Computed values

With transition-state theory on rev-vdW-DF2//r2SCAN+rVV10 (no better than guessing on published processes), we obtain for the initial uptake of HfCl4 after the inhibitor tris(dimethylamino)(methyl)silane (100 Pa; a full layer wherever it stays) on clean Cu(111) vs. amorphous SiO2 with 4.1 OH/nm² (precursor at 10 Pa) (remark: this method missed its lab check on sticking probabilities; first steps on ideal surfaces, not a film's selectivity; one patch of a glass that a learned potential made; the limits are for a further step that takes 1 s or no time; the slab has a lower form; this approach missed its lab check on selectivity; uptake on SiO2 may be too high) a lower limit of log10 of the uptake-rate ratio Cu(111)/SiO2 at 150 °C of -2.8, a lower limit of log10 of the uptake-rate ratio Cu(111)/SiO2 at 250 °C of -4.5, a lower limit of log10 of the uptake-rate ratio Cu(111)/SiO2 at 350 °C of -5.7, an upper bound on log10 of the uptake-rate ratio, Cu(111) to SiO2, at 150 °C of 6.0, an upper bound on log10 of the uptake-rate ratio, Cu(111) to SiO2, at 250 °C of 5.6 and an upper bound on log10 of the uptake-rate ratio, Cu(111) to SiO2, at 350 °C of 5.3.